## 4H-SiC [P63mc], interstitial H next to interstitial O, net spin 1 μB at charge 0 and 0 μB at charge -1, in a metastable form at charge -1
DD-r2SCAN + one-dimensional multiphonon theory with HSE06 coupling results
remark: one charge is never the lowest (negative U); such values missed their lab check badly, and real capture can be far faster
direct multiphonon capture cross-section at 300 K (electron capture at charge 0): 3.9e-15 cm²

## monoclinic zirconia, Cu_Zr center, total magnetic moment 3 μB for q = +2 and 2 μB for q = +1
HISS + one-dimensional multiphonon theory with HSE06 coupling results
remark: the same atoms are lower as another defect; the spin is unsure; the host also self-traps holes; from an extrapolated curve; such values missed their lab check badly, and real capture can be far faster
direct multiphonon capture cross-section at 300 K (hole capture at charge +1): 7.3e-17 cm²

## InGaZnO4 [P2/m], Sn on Ga's site next to a vacancy of Ga, with its cations ordered, net spin 1 μB at charge +1 and 2 μB at charge 0, in a metastable form at charge +1
HISS + one-dimensional multiphonon theory with HSE06 coupling results
remark: may be a broken-symmetry spin state; one charge is never the lowest (negative U); the spin is unsure; other routes probably dominate; such values missed their lab check badly, and real capture can be far faster
direct multiphonon capture cross-section at 300 K (hole capture at charge 0): 1.3e-16 cm²

## silicon-I, (Sn_Si + N_i) complex, total spin moment of 1 μB in the 0 charge state and 0 μB in the -1 charge state, with a metastable structure in the 0 charge state
HSE06 + one-dimensional multiphonon theory results
remark: such values missed their lab check badly, and real capture can be far faster
direct multiphonon capture cross-section at 300 K (electron capture at charge 0): 2.8e-14 cm²
direct multiphonon capture cross-section at 150 K (electron capture at charge 0): 4e-14 cm²
direct multiphonon capture cross-section at 450 K (electron capture at charge 0): 2.1e-14 cm²
direct multiphonon capture coefficient at 300 K (electron capture at charge 0): 5.7e-07 cm³/s
activation energy of the capture cross-section near 300 K (electron capture at charge 0): -0.02 eV

## monoclinic hafnium oxide [P21/c], (Sn_Hf + Ta_Hf) complex, total spin moment of 0 μB in the -1 charge state and 1 μB in the -2 charge state, with a metastable structure in the -1 charge state
HSE06 + one-dimensional multiphonon theory results
remark: such values missed their lab check badly, and real capture can be far faster
direct multiphonon capture cross-section at 300 K (electron capture at charge -1): 4.8e-16 cm²
direct multiphonon capture cross-section at 150 K (electron capture at charge -1): 1.3e-16 cm²
direct multiphonon capture cross-section at 450 K (electron capture at charge -1): 7.7e-16 cm²
direct multiphonon capture coefficient at 300 K (electron capture at charge -1): 4.5e-09 cm³/s
activation energy of the capture cross-section near 300 K (electron capture at charge -1): 0.04 eV

## cubic gallium arsenide, (B_Ga + V_As) complex, total spin moment of 1 μB in the 0 charge state and 0 μB in the -1 charge state, with a metastable structure in the 0 charge state
r2SCAN + one-dimensional multiphonon theory with HSE06 coupling results
remark: the same atoms are lower as another defect; a lower electronic state was found; the pair isn't bound at some charges; one vibration describes it poorly; from an extrapolated curve; other routes probably dominate; such values missed their lab check badly, and real capture can be far faster
direct multiphonon capture cross-section at 300 K (hole capture at charge -1): 1e-18 cm²

## wurtzite GaN [P63mc], Al on Ga's site next to Li on Ga's site, net spin 1 μB at charge -1 and 0 μB at charge -2
r2SCAN + one-dimensional multiphonon theory with HSE06 coupling results
remark: from an extrapolated curve; other routes probably dominate; such values missed their lab check badly, and real capture can be far faster
direct multiphonon capture cross-section at 300 K (hole capture at charge -2): 5.3e-16 cm²

## θ-alumina [C2/m], Si_Al center, Al site in a shell of 4 O, mean radius 1.77 Å, charge states 0 and -1 with net moments of 1 μB and 0 μB respectively
HSE06 + one-dimensional multiphonon theory results
remark: one charge is never the lowest (negative U); such values missed their lab check badly, and real capture can be far faster
direct multiphonon capture cross-section at 300 K (electron capture at charge 0): 1e-16 cm²
direct multiphonon capture cross-section at 150 K (electron capture at charge 0): 3e-17 cm²
direct multiphonon capture cross-section at 450 K (electron capture at charge 0): 3.9e-16 cm²
direct multiphonon capture coefficient at 300 K (electron capture at charge 0): 1.9e-09 cm³/s
activation energy of the capture cross-section near 300 K (electron capture at charge 0): 0.08 eV